Calculations on a C atom (in C2H5; bonded to 2 H and C, and to 3 Mo of the surface) of the adsorbed product of the step ZnEt2 → ZnEt* + Et* on adsorbate-free Mo(110) (surface concentration Γ = 0.89 nm⁻²) with r²SCAN+rVV10 (remark: the product may have lower forms) yield a C-H bond length (min) of 1.12 Å, a longest C–H bond length of 1.13 Å, a C-C bond distance of 1.52 Å, a minimum adsorbate–substrate bond length d(C–Mo) of 2.26 Å, a maximum C–Mo bond distance to the substrate of 2.47 Å and a vertical offset Δz from the highest non-H atom of the pre-adsorption surface of 1.8 Å.

With r²SCAN+rVV10, we obtain for a C atom (bonded to 3 H and O) of intact adsorbed MeOH on fluorinated m-HfO2(001) with 7.6 bridging F/nm² (surface concentration Γ = 0.95 nm⁻²) (remark: one of several forms of this termination; the surface is metastable, as it has a lower form) a C-H bond length (min) of 1.08 Å, a longest C–H bond length of 1.09 Å, a r(C-O) of 1.44 Å and a vertical offset Δz from the highest non-H atom of the pre-adsorption surface of 1.8 Å.

Calculations on a C atom (bonded to 2 H and 2 C, and to Ru of the surface) of intact adsorbed 3-hexyne on adsorbate-free Ru(0001) (surface concentration Γ = 0.99 nm⁻²) with r²SCAN+rVV10 yield a C-H bond length (min) of 1.10 Å, a longest C–H bond length of 1.13 Å, a shortest C–C bond length of 1.51 Å, an upper end of the C–C bond-length range of 1.52 Å, an interatomic distance of the C-Ru bond (adsorbate to substrate) of 2.57 Å and a vertical offset Δz from the highest non-H atom of the pre-adsorption surface of 2.5 Å.

Calculations on a C atom (in C9H17HfN2O3; bonded to 3 H and N; one of 4 alike) of the adsorbed product of the step O-Hf(C5H5)(NMe2)2* + O3 → O-Hf(NMe2)2(C5H5O3)* (earlier: HfCp(NMe2)3 binds at O-H and loses NMe2 as HNMe2) on (101) surface of α-cristobalite SiO2 with a single-silanol density of 4.9 nm⁻² (surface concentration Γ = 0.61 nm⁻²) with r²SCAN+rVV10 (remark: the product may have lower forms) yield a C-H bond length (min) of 1.09 Å, a longest C–H bond length of 1.10 Å, a r(C-N) of 1.46 Å and a vertical offset Δz from the highest non-H atom of the pre-adsorption surface of 1.6 Å.